Computed values

amorphous In-Ga-Zn oxide (In:Ga:Zn = 1:3:6), Zn atom (neighbours O at 1.95, 1.99, 2.09, 2.13 and 2.43 Å; nearest metal Zn at 2.95 Å; 2.4 Å from the defect) at interstitial H (charge 0; as H on metal; nearest metals Zn at 1.8 Å, Zn at 2.4 Å, Ga at 2.7 Å, Ga at 2.8 Å and In at 3.3 Å) by DFT-r2SCAN (remark: a learned potential made the glass; the structure isn't a minimum in HSE06; the isotropic part lacks core polarization; this form is never the stable one in HSE06) => A_iso(⁶⁷Zn) -12.9 MHz, principal ⁶⁷Zn HFCC (smallest in magnitude) -11.7 MHz, intermediate-magnitude principal value of the ⁶⁷Zn hyperfine tensor -13.0 MHz, ⁶⁷Zn hyperfine tensor eigenvalue of greatest magnitude -13.9 MHz
(101)-oriented α-cristobalite SiO2 with a single-silanol surface concentration of 4.9 × 10¹⁴ cm⁻², N atom (in C12H34N4Zr; bonded to 2 C and Zr; one of 2 alike) of reacted Zr(NEtMe)4 (turned into C12H34N4Zr (with H2 from the slab, on O)), coverage 0.61 × 10¹⁴ cm⁻² by HSE06 ΔSCF on r2SCAN+rVV10 geometries (remark: its lab check passed, but had no case like this; other products may be lower) => N 1s XPS binding energy referred to the vacuum level of the surface before adsorption and calibrated to a single measured peak 403.70 eV
reaction SiH4* → SiH3* + H* on Ni/Si-terminated NiSi(111) precovered with 1.9 acac per nm², 1.54 nm² cell, acac: acetylacetonate by optB88-vdW//rev-vdW-DF2 (remark: the same calculation in rev-vdW-DF2 missed its lab check on clean surfaces' barriers) => energy barrier for the surface reaction from the adsorbed initial state 0.30 eV, reverse activation energy relative to the separately adsorbed products 1.28 eV, saddle-point energy with respect to the gaseous reactant -0.09 eV
the reaction AlH(Me-amd)* → AlH* + Me-amd* on Al/Ni-terminated NiAl(110), Me-amd: N,N'-dimethylacetamidinate by rev-vdW-DF2 (remark: the saddle has no imaginary mode on a rigid slab) => d_TS(Al-N), breaking bond 2.43 Å, net charge on the adsorbate at the saddle point (Bader partitioning) -0.39 e, zero-point energy correction to the forward activation energy -0.03 eV